{"formula": "tetragonal Fe2 Si2 Sr1", "sg": "I4/mmm", "xc": "Meep, on r2SCAN", "ER of the wire-grid polarizer (WGP) at 365 nm [dB]": 25.0, "TM transmittance of the wire-grid polarizer at 365 nm [%]": 65}
{"formula": "MnTe5", "sg": "Cmmm", "xc": "r2SCAN+rVV10, for the best-conducting or the mean polarisation", "remark": "above a zero of ε1 at 6.26 eV that is too damped to count", "energy of the first plasmon for the polarisation of highest conductivity or averaged over polarisations [eV]": 16.58}
{"formula": "trigonal palladium dioxide", "sg": "P-3m1", "case": "temperature: 300, bands: hse06, carriers: holes, doping: 20", "xc": "r2SCAN's bands fitted to HSE06's (without spin-orbit coupling)", "HSE06 band gap of the band structure used [eV]": 2.41}
{"formula": "trigonal Fe2 P2 Th1", "sg": "P3₂21", "xc": "r²SCAN", "bulk modulus K [GPa]": 141}
{"formula": "orthorhombic iridium diphosphide", "sg": "Pbca", "xc": "r²SCAN", "net spin moment [μB per atom]": 0.00}
{"formula": "monoclinic Nb1 O1 Ti2", "sg": "P2₁", "case": "spin-orbit: if heavy", "xc": "r²SCAN", "Allen-Dynes logarithmic average frequency ω_ln (r2SCAN, any SOC correction included) [meV]": 22.2, "London magnetic penetration depth of the defect-free crystal (r2SCAN plus any SOC correction) [nm]": 129, "clean-limit coherence length (r2SCAN, with any SOC correction) [nm]": 326, "λ⟨ω²⟩ (r2SCAN, with any SOC correction) [meV²]": 307}
{"formula": "PuWO6", "sg": "R-3", "xc": "r2SCAN+U", "theoretical density [g cm⁻³]": 7.53, "energy relative to competing phases [meV atom⁻¹]": 145}
{"formula": "monoclinic B2 Ga2 Mn2 Ni1", "sg": "P2/m", "case": "double counting: fixed, bands: r2scan, kelvin: 600", "xc": "r2SCAN+DMFT at 600 K with a fixed double counting", "sensitivity of the electrical resistivity to a factor-of-ten decrease in the assumed scattering rate [%]": 7, "paramagnetic DMFT electronic thermal conductivity at 600 K [W/mK]": 8.4}
{"formula": "tetragonal Ga2 Li1 Sb1 Sn1", "sg": "P-4m2", "xc": "r²SCAN", "net spin moment [μB per atom]": 0.00}
{"formula": "Ca4MgAl10C10", "sg": "C2/m", "xc": "r2SCANh", "computed band gap E_g [eV]": 1.89}
{"formula": "trigonal Sb2 Te1", "sg": "P-3m1", "xc": "r2SCAN+rVV10", "theoretical density [g cm⁻³]": 6.82, "energy relative to competing phases [meV atom⁻¹]": 89, "cohesive energy (E_coh) [eV/atom]": 2.68, "DOS at E_F [per eV per atom]": 0.50}
{"formula": "trigonal Ba3 K2 O15 Ta2 W2", "sg": "P-3m1", "case": "temperature: 300", "xc": "HSE06", "κ_L along c at 300 K (HSE06, phonon BTE) [W/mK]": 0.74}